r2SCAN on r2SCAN+rVV10 geometries gives a surface Hf atom (bonded to 6 O, and to O of the adsorbate; 1.8 Å below the adsorbate-free surface's top heavy atom) beside intact adsorbed EtOH on hydroxylated monoclinic HfO2(-111) surface (2.3 terminal OH/nm², 2.3 bridging OH/nm²) (adsorbed at a surface density of 0.76 × 10¹⁴ per cm²) a Bader charge of Hf (ground state) of 2.67 e and a Bader charge of Hf (with the core hole, counting its charge) of 2.81 e. r2SCAN on r2SCAN+rVV10 geometries gives a Hf atom (in Cl3HHfInO2; bonded to O and 3 Cl, and to O of the surface) of the adsorbed product of the step In-O-H* + HfCl4 → In-O-HfCl3* + HCl (earlier: InMe3 binds at O-H and loses Me as CH4, then H2O replaces the grafted group's Me with OH, releasing CH4 (twice)) on α-cristobalite SiO2(101) with 4.9 single silanols per nm² (coverage 0.61 per nm²) (remark: the product may have lower forms) a Bader charge of Hf (ground state) of 2.44 e, a Bader charge of Hf (with the core hole, counting its charge) of 2.51 e and an adsorbate's gain of Bader electrons with the core hole (which overstates the charge transfer) of 0.17.